First-principles data

Formula, Space group, Method, E_form [eV atom⁻¹]
La6ZnN2, "I4/mmm, #139", r²SCAN+rVV10, -0.73
LiUF4, "C2/c, #15", r²SCAN+U, -3.70
Tl8SI3Cl3, "R-3m, #166", r²SCAN+rVV10, -0.79
C18H14Cl2OTi, P-1, r²SCAN+rVV10, -0.23
RhIr2Zn, "C2/m, #12", r²SCAN, -0.14
Y2Au5Al3, "Cmc21, #36", r²SCAN, -0.71
BaZn4Sn12, "Im-3, #204", r²SCAN, -0.01
Ba3La2Ti2Nb2O15, P-3m1, r²SCAN, -3.38
TlMnNbTe3, P21/m, r²SCAN+rVV10, -0.47
C10H14AuF3N5O2P, "P-1, #2", r²SCAN+rVV10, -0.42
V4W3Ru2, "P-3m1, #164", r²SCAN, -0.19
TlSn2VBr8, "P-1, #2", r²SCAN+U+rVV10, -0.90
V5Mn4Co, "P4/mmm, #123", r²SCAN, -0.18
Sr2IrZn7, "P-4m2, #115", r²SCAN, -0.24
Mn2ZrGe4O12, "P4/nbm, #125", r²SCAN+U, -2.28
Cs4P3, Cmcm, r²SCAN+rVV10, -0.55
Y3PdGa3Ge2, "P-62m, #189", r²SCAN, -0.85
ZnSn4, "I4/mmm, #139", r²SCAN, 0.17
Tl3NpI8, "C222, #21", r²SCAN+U, -0.81
K2NaPuCl6, "P21/c, #14", r²SCAN+rVV10, -2.36
Pd3Sn2As, "Cmc21, #36", r²SCAN, -0.44
PdPt9Ga2, P4/mmm, r²SCAN, -0.30
Rb2UOCl5, "I4mm, #107", r²SCAN+U, -2.31
Cs2MnSnSe4, "Fddd, #70", r²SCAN+rVV10, -1.07
KBC9N3F5, "P21/c, #14", r²SCAN, -0.54
Cs7TaAs4, Pmn21, r²SCAN+rVV10, -0.64
Ca2CoGa6, "P-3m1, #164", r²SCAN, -0.36
quadruple perovskite BiCu3Cr4O12, "Im-3, #204", r²SCAN+U, -1.67
BaPtSb2, "Cmcm, #63", r²SCAN+rVV10, -0.95
AgZr2F11, "Ibam, #72", r²SCAN, -3.12
MgPdPtAl, "F-43m, #216", r²SCAN, -0.93
ZrTiFe, "Imma, #74", r²SCAN, -0.11